First-principles data

When magnesium polonide (MgPo) (space group F-43m) is calculated with r2SCAN+rVV10, the ΔE (rock salt − this phase) is 34 meV atom⁻¹.